Computed values

Q: What does DFT-HSE06 give for hexagonal ErCuSi (P63/mmc) (remark: 4f levels left out)?
A: The calculated band-gap energy is 0.00 eV.

Q: What does DFT-r2SCAN give for cubic Co3Ge (Pm-3m)?
A: The calculated band-gap energy is 0.00 eV.

Task: estimate the DFT-r2SCAN result for MgZrGe (Pnma).
Answer: calculated band-gap energy 0.00 eV

Task: estimate the DFT-HSE06 result for monoclinic Ra2VCl6 (P21/c).
Answer: calculated band-gap energy 3.76 eV